Calculated properties

Crystal, Symmetry, Case, Method, Mean atomic volume [Å^3/atom]
Cs₂LiLuI₆, "P4/mmm, No. 123", "P4/mmm ordering, 67% unlike pairs", HSE06, 44